We ran dielectric-dependent r2SCAN hybrid on r2SCAN geometries on C_i at the Lomer dislocation in Si [No. 227] (Burgers vector 1/2⟨110⟩, line along ⟨110⟩, glide plane (001), core structure: 5/7 ring, one defect per 15.4 Å of line) (remark: the same calculation in r2SCAN missed its lab check; the crystal between the cell's cores is strongly sheared) and found that its segregation energy to the dislocation for charge state 0, sign chosen so that positive means attraction is 1.82 eV. When interstitial B at the 1/2⟨111⟩ screw dislocation in W [Im-3m] (Burgers vector 1/2⟨111⟩, line along ⟨111⟩, one defect per 8.2 Å of line) is calculated with DFT (PBEsol) (remark: the same calculation in r2SCAN missed its lab check), the dislocation binding energy Eb (Eb > 0 means attraction) is 2.15 eV.